First-principles data

* a shorted capacitor of tetragonal (P4mm) KNbO3 (001) between Ir-ended IrAl(001) electrodes, 16 cation planes thick, ending in NbO2 below and KO above, CsCl-type IrAl strained to fit the film, abrupt single-domain model, polarized toward the top interface, reached by spontaneous reversal from the opposite polarity, planes counted from the interface that the polarization points away from: r2SCAN+rVV10 (remark: not checked against measurements; the electrode is strained by up to 6.1%) average cation charge from Bader analysis in cation layer 1 2.58 e, average cation charge from Bader analysis in cation layer 2 0.83 e, average cation charge from Bader analysis in cation layer 3 2.85 e, average cation charge from Bader analysis in cation layer 4 0.83 e, average cation charge from Bader analysis in cation layer 5 2.85 e, average cation charge from Bader analysis in cation layer 6 0.83 e
* a shorted capacitor of polar (Pca21) Hf0.5Zr0.5O2 (111) between Ir(111) electrodes, 6 cation planes thick, ordered alloy, fcc Ir strained to fit the film, abrupt single-domain model, polarization counted from cubic fluorite, polarized from bottom to top, with one O vacancy just above cation plane 1 from the bottom (by its place in the cubic fluorite), on a site that is fourfold in the bulk, one per 45 Å², neutral cell, planes counted from the interface that the polarization points away from: r2SCAN+rVV10 (remark: not checked against measurements) average cation charge from Bader analysis in cation layer 1 2.52 e, average cation charge from Bader analysis in cation layer 2 2.66 e, average cation charge from Bader analysis in cation layer 3 2.67 e, average cation charge from Bader analysis in cation layer 4 2.67 e, average cation charge from Bader analysis in cation layer 5 2.67 e, average cation charge from Bader analysis in cation layer 6 2.55 e
* a shorted capacitor of tetragonal (P42/nmc) HfO2 (100) between Pt(110) electrodes, 8 cation planes thick, clamped to the polar phase's lattice, pseudocubic indices, fourfold axis in the plane along the polar phase's long axis, fcc Pt strained to fit the film, abrupt single-domain model, planes counted from an interface, mean of both sides: r2SCAN+rVV10 (remark: not checked against measurements; the electrode is strained by up to 6.2%; the film didn't stay uniform, so its phase and any polarization are only the starting ones; an electrode reconstructed) average cation charge from Bader analysis in cation layer 1 2.54 e, average cation charge from Bader analysis in cation layer 2 2.65 e, average cation charge from Bader analysis in cation layer 3 2.65 e, average cation charge from Bader analysis in cation layer 4 2.65 e
* short-circuited Pt(111)/wurtzite Al0.67Sc0.33N(0001)/Pt(111) capacitor, 8 cation planes thick, ordered alloy with zigzag chains of the rarer cation, fcc Pt strained to fit the film, abrupt single-domain model, with Ga in place of all the outermost cations at its top interface, polarized away from the top interface, planes counted from the interface that the polarization points away from: r2SCAN+rVV10 (remark: not checked against measurements) average cation charge from Bader analysis in cation layer 1 1.60 e, average cation charge from Bader analysis in cation layer 2 2.24 e, average cation charge from Bader analysis in cation layer 3 2.24 e, average cation charge from Bader analysis in cation layer 4 2.24 e, average cation charge from Bader analysis in cation layer 5 2.24 e, average cation charge from Bader analysis in cation layer 6 2.24 e
* a shorted capacitor of polar (Pca21) ZrO2 (001) between Mo(110) electrodes, 8 cation planes thick, bcc Mo strained to fit the film, abrupt single-domain model, polarization counted from cubic fluorite, with 1 O added for each outermost cation at its top interface, polarized toward the top interface, planes counted from the interface that the polarization points away from: r2SCAN+rVV10 (remark: not checked against measurements) average cation charge from Bader analysis in cation layer 1 2.45 e, average cation charge from Bader analysis in cation layer 2 2.68 e, average cation charge from Bader analysis in cation layer 3 2.68 e, average cation charge from Bader analysis in cation layer 4 2.68 e, average cation charge from Bader analysis in cation layer 5 2.68 e, average cation charge from Bader analysis in cation layer 6 2.68 e
* short-circuited W(110)/wurtzite Al0.67Sc0.33N(0001)/W(110) capacitor, 10 cation planes thick, ordered alloy with zigzag chains of the rarer cation, bcc W strained to fit the film, abrupt single-domain model, planes counted from the interface that the polarization points away from: r2SCAN+rVV10 (remark: not checked against measurements) average cation charge from Bader analysis in cation layer 1 2.18 e, average cation charge from Bader analysis in cation layer 2 2.22 e, average cation charge from Bader analysis in cation layer 3 2.23 e, average cation charge from Bader analysis in cation layer 4 2.22 e, average cation charge from Bader analysis in cation layer 5 2.23 e, average cation charge from Bader analysis in cation layer 6 2.23 e
* short-circuited Re/wz-Zn0.67Mg0.33O/Re heterostructure with all layers (0001)-oriented, 8 cation layers, zigzag-chain ordered alloy, hcp Re lattice-matched to the film, monodomain, layer 1 at the interface at the tail of P: r2SCAN+rVV10 (remark: not checked against measurements; an interface reacted) average cation charge from Bader analysis in cation layer 1 1.04 e, average cation charge from Bader analysis in cation layer 2 1.40 e, average cation charge from Bader analysis in cation layer 3 1.41 e, average cation charge from Bader analysis in cation layer 4 1.41 e, average cation charge from Bader analysis in cation layer 5 1.41 e, average cation charge from Bader analysis in cation layer 6 1.41 e
* a shorted capacitor of polar (Pca21) Hf0.5Zr0.5O2 (111) between Ru(0001) electrodes, 6 cation planes thick, ordered alloy, hcp Ru strained to fit the film, abrupt single-domain model, polarization counted from cubic fluorite, with Ge in place of all the outermost cations at its top interface, polarized away from the top interface, planes counted from the interface that the polarization points away from: r2SCAN+rVV10 (remark: not checked against measurements) average cation charge from Bader analysis in cation layer 1 2.08 e, average cation charge from Bader analysis in cation layer 2 2.67 e, average cation charge from Bader analysis in cation layer 3 2.67 e, average cation charge from Bader analysis in cation layer 4 2.67 e, average cation charge from Bader analysis in cation layer 5 2.67 e, average cation charge from Bader analysis in cation layer 6 2.53 e
* a shorted capacitor of polar (Pca21) HfO2 (001) between Ti-ended TiN(111) electrodes, 8 cation planes thick, rock-salt TiN strained to fit the film, abrupt single-domain model, polarization counted from cubic fluorite, polarized from bottom to top, with one O moved from the film's outermost layer into the electrode at the bottom interface, one per 79 Å², neutral cell, planes counted from the interface that the polarization points away from: r2SCAN+rVV10 (remark: not checked against measurements; an electrode reconstructed; the defect may be spread over several sites) average cation charge from Bader analysis in cation layer 1 2.20 e, average cation charge from Bader analysis in cation layer 2 2.65 e, average cation charge from Bader analysis in cation layer 3 2.66 e, average cation charge from Bader analysis in cation layer 4 2.66 e, average cation charge from Bader analysis in cation layer 5 2.66 e, average cation charge from Bader analysis in cation layer 6 2.65 e
* polar Pca2_1 ZrO2(111) slab between the (0001) faces of two ruthenium electrodes shorted together, 6 cation planes thick, hcp Ru strained to fit the film, abrupt single-domain model, polarization counted from cubic fluorite, with 1 O added for each outermost cation at its top interface, polarized away from the top interface, planes counted from the interface that the polarization points away from: r2SCAN+rVV10 (remark: not checked against measurements) average cation charge from Bader analysis in cation layer 1 2.67 e, average cation charge from Bader analysis in cation layer 2 2.68 e, average cation charge from Bader analysis in cation layer 3 2.68 e, average cation charge from Bader analysis in cation layer 4 2.68 e, average cation charge from Bader analysis in cation layer 5 2.68 e, average cation charge from Bader analysis in cation layer 6 2.54 e
* polar Pca2_1 HfO2(111) slab between the (0001) faces of two ruthenium electrodes shorted together, 6 cation planes thick, hcp Ru strained to fit the film, abrupt single-domain model, polarization counted from cubic fluorite, with 1/2 O added for each outermost cation at its top interface, polarized toward the top interface, planes counted from the interface that the polarization points away from: r2SCAN+rVV10 (remark: not checked against measurements) average cation charge from Bader analysis in cation layer 1 2.57 e, average cation charge from Bader analysis in cation layer 2 2.66 e, average cation charge from Bader analysis in cation layer 3 2.66 e, average cation charge from Bader analysis in cation layer 4 2.66 e, average cation charge from Bader analysis in cation layer 5 2.66 e, average cation charge from Bader analysis in cation layer 6 2.61 e
* short-circuited Pt/o-Hf0.5Zr0.5O2/Pt heterostructure (polar Pca2_1 phase, all layers (111)-oriented), 6 cation planes thick, ordered alloy, fcc Pt strained to fit the film, abrupt single-domain model, polarization counted from cubic fluorite, with Al in place of all the outermost cations and 1/2 O removed for each outermost cation at its top interface, polarized toward the top interface, planes counted from the interface that the polarization points away from: r2SCAN+rVV10 (remark: not checked against measurements; an electrode reconstructed) average cation charge from Bader analysis in cation layer 1 2.63 e, average cation charge from Bader analysis in cation layer 2 2.67 e, average cation charge from Bader analysis in cation layer 3 2.67 e, average cation charge from Bader analysis in cation layer 4 2.67 e, average cation charge from Bader analysis in cation layer 5 2.67 e, average cation charge from Bader analysis in cation layer 6 2.44 e